Calculated properties

[r²SCAN+rVV10] β-Si3N4(0001) slab covered with 6.0 F/nm² and 6.0 NH/nm², etch step (*N)2SiF2 + H(g) → (*N)SiF2• + *NH (H• breaking the Si-N back bond, from the N side; once the site has reacted with 1 HF; the site also has a dative bond to *NH2), computational cell spanning 1.50 nm² in the surface plane (remark: one edge is a state of the slab's back): highest occupied level of the slab relative to the vacuum level before reaction = -6.47 eV, lowest unoccupied orbital energy of the initial slab on the absolute vacuum scale = -1.85 eV
[r²SCAN+rVV10] α-cristobalite SiO2(101) with 4.9 single silanols per nm², reaction O-SnBr3* + H2O → O-SnBr2(OH)* + HBr (co-reactant's ligand exchange; following O-H* + SnBr4 → O-SnBr3* + HBr; the grafted Sn is bonded to one O of the surface), 1.63 nm² cell: highest occupied orbital energy E_HOMO of the reacted slab (vacuum level at zero, any gaseous product desorbed) = -7.99 eV, lowest unoccupied energy level of the product slab with respect to vacuum, without any gaseous by-product = -3.74 eV, Δμ_z per cell (z outward, surface after the step minus surface before, any gaseous product removed) = -0.08 e Å